{"formula": "triclinic C18H4F4N4O4", "sg": "P-1, No. 2", "xc": "HSE06+D3", "average volume per atom [Å³ per atom]": 11.3}
{"formula": "rhombohedral ordered Hg0.8Mg0.2Se0.4Te0.6", "sg": "R3m, No. 160", "xc": "MACE-MPA-0 (machine-learned potential)", "modulus of rigidity (Hill average) [GPa]": 14.19, "VRH Young's modulus [GPa]": 37.66, "elastic constant C11 [GPa]": 61.46, "elastic constant C12 [GPa]": 28.18, "elastic constant C13 [GPa]": 21.49, "elastic constant C33 [GPa]": 62.20}
{"formula": "NiAgIr6", "sg": "P4/mmm", "case": "on the lattice of PtAgIr6", "xc": "PBEsol", "elastic constant C13 [GPa]": 203.9, "elastic constant C33 [GPa]": 385.4, "elastic constant C44 [GPa]": 135.8, "largest single-site spin moment (m_max) [μB]": 0.759, "ν (Hill average)": 0.307, "isotropic aggregate VP [km s⁻¹]": 4.715}
{"formula": "orthorhombic Nb6Mo5Ti", "sg": "Immm, No. 71", "xc": "SOGGA11", "average volume per atom [Å³ per atom]": 16.6}
{"formula": "orthorhombic Cr3BP", "sg": "Cmcm, No. 63", "xc": "SevenNet-0 (machine-learned potential)", "remark": "doubtful: it relaxed to a cell whose proportions differ from the given one's by over 8%", "bulk modulus [GPa]": 208}
{"formula": "monoclinic RuCo2NiGe4", "sg": "Pm, No. 6", "xc": "PBEsol", "electronic DOS in a window of about ±0.2 eV centered on the Fermi energy [states/eV per atom]": 0.468, "spin polarisation of the electronic states near the Fermi level [%]": -25.69, "largest single-site spin moment (m_max) [μB]": 0.526}
{"formula": "orthorhombic Ge2Sn7C", "sg": "Imm2, No. 44", "xc": "PET-OMat-S (machine-learned potential)", "lowest optical-branch frequency at the BZ center (negative for an imaginary mode) [1/cm]": -163.2}
{"formula": "NbW3S7Se", "sg": "P3m1", "case": "-0.75% biaxial strain in the (0001) plane", "xc": "rev-vdW-DF2", "average volume per atom [Å³ per atom]": 18.3}